KV3O6(SeO3)2 (space group #173)
functional: HSE06
computed energy band gap: 4.09 eV

Li15Pd4 (space group #220)
functional: r²SCAN
bare Drude plasma energy: 3.17 eV
lowest plasmon energy: 6.99 eV
−ε′/ε″ (633 nm): 1.7
solar absorptivity of the opaque material: 27 %
visible transmittance T_vis at a film thickness of 10 nm: 51 %
average interband contribution to Im(ε) in the 800–2500 nm range: 38

Ti2Ni-type Hf2Pt
functional: r²SCAN
bulk modulus: 161 GPa

BaLa2Ag3 (space group #123)
functional: r²SCAN
mean Bader effective charge QB of Ba: 1.11 e
mean Bader effective charge QB of La: 1.34 e
mean Bader effective charge QB of Ag: -1.26 e

La8IrPt2 (space group #12)
functional: r²SCAN
net magnetization: 0.033 T
DOS spin polarization at EF: 9 %

Li3Y2ScSe6 (space group #12)
functional: r²SCAN
effective hole mass along the ab-plane normal: 0.40 mₑ
effective mass of holes in the b direction: 1.6 mₑ
hole effective mass along the a axis: 1.6 mₑ

LaPtPO (space group P4/nmm)
functional: r²SCAN
cell volume per atom: 18.1 A^3/atom

SrAg2Au (space group #63)
functional: r²SCAN
cell volume per atom: 23.0 A^3/atom